| compound | space group | method | specific heat at 300 K [J/(g K)] |
|---|---|---|---|
| lanthanum yttrium oxide (La3YO6) | Ia-3 | r²SCAN | 0.359 |
| strontium copper arsenide (SrCuAs) | P63/mmc | r²SCAN | 0.326 |
| Cr2C3N6 | R-3c | r²SCAN | 0.755 |
| SrIr2P2 | P3221 | r²SCAN | 0.210 |